First-principles data

Q: What does DD-PBE0 on HSE06 geometries give for Nb at a substitutional site in diamond cubic silicon (charge -1, spin 1, about Td symmetry, nucleus: Si with 3 Si at 2.34 Å and 1 Nb at 2.50 Å, 2.5 Å from the atom with the most spin, mean of 4 alike)?
A: The integrated spin magnetization in the atom's Voronoi volume is 0.050 electrons.